Computed values

ordered Sn$_{1.5}$Ge$_{0.5}$C in P6$_{3}$mc (under biaxial strain of -0.75% in the (0001) plane) was studied in r²SCAN, where its cell parameter a equals 3.756 angstrom, its c equals 19.26 angstrom, its density equals 6.392 g/cm³, its average nearest-neighbor distance equals 2.267 angstrom, its shortest Sn–neighbor distance in the first coordination shell equals 2.199 angstrom and its maximum distance from Sn to its first-shell neighbors equals 2.268 angstrom.
Within PBE+D3(BJ), Al$_{2}$BrClSe$_{2}$ in Pmm2 (under biaxial strain of +1.2% in the (001) plane) is found to have a cell parameter a of 3.572 angstrom, a b of 5.234 angstrom, a c of 7.357 angstrom, a density of 3.951 g/cm³, an average nearest-neighbor distance of 2.471 angstrom and a shortest Al–neighbor distance in the first coordination shell of 2.398 angstrom.
C$_{2}$CrTi in R$\bar{3}$m (under biaxial strain of +1% in the (0001) plane) was studied in PBEsol, where its cell parameter a equals 2.959 angstrom, its c equals 14.34 angstrom, its density equals 5.675 g/cm³, its average nearest-neighbor distance equals 2.067 angstrom, its shortest Ti–neighbor distance in the first coordination shell equals 2.123 angstrom and its maximum distance from Ti to its first-shell neighbors equals 2.123 angstrom.
Measurements on Mn2P (Fe2P type (C22), P-62m) find a = 6.09 Å (X-ray diffraction). Measurements on Mn2P (Fe2P type, P-62m) find a density of 6.32 g/cm³. Mn$_{2}$P (dimanganese phosphide) in P$\bar{6}$2m (nonmagnetic calculation) was studied in PBE, where its cell parameter a equals 5.675 angstrom, its c equals 3.580 angstrom, its density equals 7.028 g/cm³ and its average nearest-neighbor distance equals 2.232 angstrom.
ordered Ge$_{0.75}$Si$_{0.25}$ in P6$_{3}$mc was studied in PBE, where its cell parameter a equals 4.006 angstrom, its c equals 13.13 angstrom, its density equals 4.477 g/cm³ and its average nearest-neighbor distance equals 2.436 angstrom.
CoPtPdNi in Cmmm (+1% uniaxial strain along [001]) was studied in PBE, where its cell parameter a equals 7.464 angstrom, its b equals 10.67 angstrom, its c equals 2.710 angstrom, its density equals 12.90 g/cm³, its average nearest-neighbor distance equals 2.566 angstrom and its shortest Pd–neighbor distance in the first coordination shell equals 2.574 angstrom.
CoMo$_{4}$Ru in R$\bar{3}$m (at 6 GPa) was studied in PBEsol, where its cell parameter a equals 3.628 angstrom, its c equals 24.45 angstrom, its density equals 9.723 g/cm³, its average nearest-neighbor distance equals 2.448 angstrom, its shortest Mo–neighbor distance in the first coordination shell equals 2.396 angstrom and its maximum distance from Mo to its first-shell neighbors equals 3.130 angstrom.
When unstrained NaFeO2 (phase not stated) is measured, the density is 4.05 g/cm³. Within PBE, NaFeO$_{2}$ (sodium ferrite) in C2/m (under biaxial strain of +0.8% in the (100) plane) is found to have a cell parameter a of 5.354 angstrom, a b of 3.049 angstrom, a c of 5.712 angstrom, a density of 4.174 g/cm³, an average nearest-neighbor distance of 2.144 angstrom and a shortest Na–neighbor distance in the first coordination shell of 2.394 angstrom.
Within PBEsol, a nanosheet of AsNbS$_{4}$ is found to have a cell parameter a of 3.360 angstrom, a b of 6.029 angstrom, an average nearest-neighbor distance of 2.394 angstrom and a thickness between the outermost atoms of 3.248 angstrom.
Al$_{3}$In$_{2}$N$_{6}$Y in Cm (under biaxial strain of +0.5% in the (001) plane) was studied in PBEsol, where its cell parameter a equals 12.41 angstrom, its b equals 3.360 angstrom, its c equals 7.807 angstrom, its density equals 5.086 g/cm³, its average nearest-neighbor distance equals 1.963 angstrom and its shortest Y–neighbor distance in the first coordination shell equals 2.163 angstrom.
As$_{2}$Ni$_{4}$V in P4$_{2}$/mnm was studied in PBE, where its cell parameter a equals 6.991 angstrom and its c equals 3.698 angstrom.
AlInPSb in Pmm2 was studied in PBEsol, where its cell parameter a equals 5.238 angstrom, its b equals 5.238 angstrom, its c equals 3.154 angstrom, its density equals 5.652 g/cm³, its average nearest-neighbor distance equals 2.697 angstrom and its shortest In–neighbor distance in the first coordination shell equals 2.672 angstrom.
Within r2SCAN+D3(BJ), MoReSe$_{4}$ in P$\bar{6}$m2 (at 1.5 GPa) is found to have a cell parameter a of 3.308 angstrom, a c of 12.54 angstrom, a density of 8.361 g/cm³, an average nearest-neighbor distance of 2.514 angstrom, a shortest Mo–neighbor distance in the first coordination shell of 2.526 angstrom and a maximum distance from Mo to its first-shell neighbors of 2.526 angstrom.
Within r²SCAN, N$_{4}$NbTaZr$_{2}$ in Pmm2 (under biaxial strain of +2% in the (001) plane) is found to have a cell parameter a of 3.126 angstrom, a b of 5.643 angstrom, a c of 5.271 angstrom, a density of 9.149 g/cm³, an average nearest-neighbor distance of 2.237 angstrom and a shortest N–neighbor distance in the first coordination shell of 2.205 angstrom.
Within PBE, GaTa in Cmmm is found to have a cell parameter a of 3.584 angstrom, a b of 4.423 angstrom, a c of 4.227 angstrom, a density of 12.42 g/cm³, an average nearest-neighbor distance of 2.771 angstrom and a shortest Ga–neighbor distance in the first coordination shell of 2.771 angstrom.
Within PBE, La$_{3}$O$_{7}$Ta in Cmmm (under biaxial strain of -1% in the (001) plane) is found to have a cell parameter a of 7.660 angstrom, a b of 11.05 angstrom, a c of 3.992 angstrom, a density of 6.973 g/cm³, an average nearest-neighbor distance of 2.166 angstrom and a shortest Ta–neighbor distance in the first coordination shell of 1.996 angstrom.
Within PBE, O$_{6}$RuSr$_{2}$Ti in I4/m (under biaxial strain of +1.6% in the (001) plane) is found to have a cell parameter a of 5.662 angstrom, a c of 7.833 angstrom, a density of 5.557 g/cm³, an average nearest-neighbor distance of 2.124 angstrom, a shortest Ti–neighbor distance in the first coordination shell of 1.942 angstrom and a maximum distance from Ti to its first-shell neighbors of 1.998 angstrom.
AgTaW$_{3}$ in Cm (at 2.5 GPa) was studied in r²SCAN, where its cell parameter a equals 13.31 angstrom, its b equals 4.569 angstrom, its c equals 2.709 angstrom, its density equals 17.07 g/cm³, its average nearest-neighbor distance equals 2.709 angstrom and its shortest Ag–neighbor distance in the first coordination shell equals 2.709 angstrom.
CuNiF4 in Cmmm (-3% uniaxial strain along [100]) was studied in PBE (remark: doubtful), where its cell parameter a equals 6.453 angstrom, its b equals 6.797 angstrom, its c equals 3.159 angstrom, its density equals 4.751 g/cm³, its average nearest-neighbor distance equals 1.991 angstrom and its shortest F–neighbor distance in the first coordination shell equals 1.947 angstrom.
Within r²SCAN, ordered Hf$_{0.5}$Zr$_{0.5}$N in P$\bar{6}$m2 (-1% uniaxial strain parallel to [0001]) is found to have a cell parameter a of 3.165 angstrom, a c of 21.59 angstrom, a density of 10.55 g/cm³, an average nearest-neighbor distance of 2.265 angstrom, a shortest N–neighbor distance in the first coordination shell of 2.252 angstrom and a maximum distance from N to its first-shell neighbors of 2.291 angstrom.
Within PBEsol, CNNbTa in P3m1 is found to have a cell parameter a of 3.244 angstrom, a c of 5.851 angstrom, a density of 9.339 g/cm³, an average nearest-neighbor distance of 2.019 angstrom, a shortest Nb–neighbor distance in the first coordination shell of 2.030 angstrom and a maximum distance from Nb to its first-shell neighbors of 2.094 angstrom.
NbNiSi in F$\bar{4}$3m (under biaxial strain of -2.25% in the (111) plane) was studied in LDA, where its cell parameter a equals 5.530 angstrom, its density equals 7.069 g/cm³, its average nearest-neighbor distance equals 2.372 angstrom, its shortest Si–neighbor distance in the first coordination shell equals 2.365 angstrom, its maximum distance from Si to its first-shell neighbors equals 2.480 angstrom and its strain perpendicular to the (111) plane equals 2.368 %.
Na$_{3}$PS$_{2}$Se$_{2}$ in Cc (ordered P1 structure) was studied in PBEsol (remark: doubtful: the cells may differ in a second way, such as a distortion that only some of them made, so their differences needn't come from the stated change), where its cell parameter a equals 10.11 angstrom, its b equals 9.965 angstrom, its c equals 7.104 angstrom and its lattice parameter β (conventional cell) equals 92.81 °.
Co$_{8}$GdP$_{5}$ in Pmmn was studied in PBE+U, where its cell parameter a equals 3.528 angstrom, its b equals 10.42 angstrom and its c equals 9.203 angstrom.
Within PBE, TiMoCo2Si2 in Pmn21 is found to have a cell parameter a of 3.590 angstrom, a b of 6.122 angstrom, a c of 6.961 angstrom, a density of 6.900 g/cm³ and an average nearest-neighbor distance of 2.369 angstrom.
BaO$_{6}$PbTi$_{2}$ in Pmm2 (under biaxial strain of +3% in the (100) plane) was studied in PBE, where its cell parameter a equals 3.817 angstrom, its b equals 8.018 angstrom, its c equals 4.745 angstrom, its density equals 6.131 g/cm³, its average nearest-neighbor distance equals 2.021 angstrom and its shortest Ti–neighbor distance in the first coordination shell equals 1.746 angstrom.
W3MoSe8 in P-6m2 (at 4 GPa) was studied in PBE+D3(BJ), where its cell parameter a equals 3.239 angstrom, its c equals 24.66 angstrom, its density equals 9.482 g/cm³, its average nearest-neighbor distance equals 2.519 angstrom, its shortest W–neighbor distance in the first coordination shell equals 2.522 angstrom and its maximum distance from W to its first-shell neighbors equals 2.522 angstrom.
Measurements on ScAlO3 (perovskite, Pnma) at ambient pressure find a density of 4.28 g/cm³. ScAlO3 in R-3c (at 5 GPa) was studied in PBEsol, where its cell parameter a equals 5.087 angstrom, its c equals 12.29 angstrom, its density equals 4.338 g/cm³, its average nearest-neighbor distance equals 1.896 angstrom, its shortest Sc–neighbor distance in the first coordination shell equals 2.015 angstrom and its maximum distance from Sc to its first-shell neighbors equals 2.015 angstrom.
Within PBEsol, MgPbS$_{2}$ in P4/mmm is found to have a cell parameter a of 3.979 angstrom, a c of 5.614 angstrom, a density of 5.524 g/cm³ and an average nearest-neighbor distance of 2.807 angstrom.
When unstrained CGeTi2 (MAX phase, P63/mmc) is measured, a = 3.07, c = 12.93 Å. When unstrained CGeTi2 (P63/mmc) is measured, the density is 5.68 g/cm³ (theoretical density from lattice parameters). Within PBEsol, CGeTi$_{2}$ MAX phase in P6$_{3}$/mmc (-2.25% uniaxial strain parallel to [0001]) is found to have a cell parameter a of 3.074 angstrom, a c of 12.60 angstrom, a density of 5.810 g/cm³, an average nearest-neighbor distance of 2.251 angstrom, a shortest Ti–neighbor distance in the first coordination shell of 2.106 angstrom and a maximum distance from Ti to its first-shell neighbors of 2.106 angstrom.
Within PBE, MnNd$_{3}$Pt$_{5}$ in R$\bar{3}$ is found to have a cell parameter a of 8.483 angstrom and a c of 18.25 angstrom.
Ga3AlP4 in Amm2 (at 3 GPa) was studied in PBEsol, where its cell parameter a equals 3.810 angstrom, its b equals 7.619 angstrom, its c equals 10.77 angstrom, its density equals 3.826 g/cm³, its average nearest-neighbor distance equals 2.331 angstrom and its shortest P–neighbor distance in the first coordination shell equals 2.330 angstrom.